{"formula": "rhombohedral Al₂In₃N₂P₃", "sg": "R3m", "xc": "r²SCAN", "volume [Å³/atom]": 19.3}
{"formula": "orthorhombic bromine monochloride", "sg": "Cmcm", "case": "-1% biaxial strain in the (100) plane", "xc": "r2SCAN+D3(BJ)", "remark": "doubtful: it relaxed to a cell whose proportions differ from the given one's by over 8%", "volume [Å³/atom]": 28.6}
{"formula": "cubic GaH₄Rb", "sg": "F4̄3m", "case": "+1% biaxial strain in the (111) plane", "xc": "LDA", "volume [Å³/atom]": 15.7}
{"formula": "hexagonal AlCuNiZr", "sg": "P6̄m2", "xc": "PBEsol", "volume [Å³/atom]": 14.6}
{"formula": "Pt2Al", "sg": "I4/mmm", "xc": "MS0", "volume [Å³/atom]": 14.2}
{"formula": "Ca3Ag2Al", "sg": "P4/mmm", "xc": "rMS-RPBEl", "volume [Å³/atom]": 26.6}
{"formula": "LaAu2InO4", "sg": "P-3m1", "xc": "PBEsol", "volume [Å³/atom]": 17.0}
{"formula": "trigonal InN₃Sc₂", "sg": "P3̄m1", "case": "-0.5% uniaxial strain along [0001]", "xc": "r²SCAN", "volume [Å³/atom]": 11.8}
{"formula": "orthorhombic Bi₃Ga₂In₄P₃", "sg": "Pmm2", "xc": "HSE06", "volume [Å³/atom]": 29.5}
{"formula": "orthorhombic AgInSTe", "sg": "I2₁2₁2₁", "xc": "r²SCAN", "volume [Å³/atom]": 28.9}
{"formula": "trigonal AsGaIn₂Sb₂", "sg": "P3m1", "xc": "SevenNet-0+D3(BJ) (machine-learned potential)", "volume [Å³/atom]": 30.7}
{"formula": "monoclinic AlIn₂S₂Se₂", "sg": "C2/m", "xc": "r2SCAN+D3(BJ)", "volume [Å³/atom]": 21.6}
{"formula": "Mg2AuSn", "sg": "P4/mmm", "xc": "PET-MAD-S 1.6 (machine-learned potential)", "volume [Å³/atom]": 20.3}
{"formula": "tetragonal AuTiZr₂", "sg": "P4/mmm", "case": "+0.8% biaxial strain in the (100) plane", "xc": "HSE06", "volume [Å³/atom]": 20.2}
{"formula": "rhombohedral CMoNTi", "sg": "R3m", "case": "at 7.5 GPa", "xc": "PBEsol", "volume [Å³/atom]": 9.6}
{"formula": "hexagonal Al₂Sc", "sg": "P6₃/mmc", "xc": "BEEF-vdW", "volume [Å³/atom]": 18.1}